Computed values

r2SCAN meta-GGA run on orthorhombic YPdAs in Pnma, (100) surface, 3.5 Å thick finished: average nearest-neighbour interatomic distance = 2.587 Å, slab thickness between the outermost nuclei = 2.434 Å, shortest interatomic distance d_min = 2.518 Å
GGA-PBEsol run on monoclinic Ba2In3Bi2 in C2/m, (100) surface, 5.8 Å thick finished: average nearest-neighbour interatomic distance = 3.154 Å, slab thickness between the outermost nuclei = 3.845 Å, shortest interatomic distance d_min = 2.916 Å
r2SCAN meta-GGA run on orthorhombic ScPtGaAl in Cmc21, (110) surface, 11.5 Å thick finished: average nearest-neighbour interatomic distance = 2.571 Å, slab thickness between the outermost nuclei = 10.37 Å, shortest interatomic distance d_min = 2.509 Å
GGA-PBEsol run on tetragonal Hf4VN4 in I4/m, (100) surface, 3.4 Å thick finished: average nearest-neighbour interatomic distance = 2.059 Å, slab thickness between the outermost nuclei = 2.930 Å, shortest interatomic distance d_min = 1.985 Å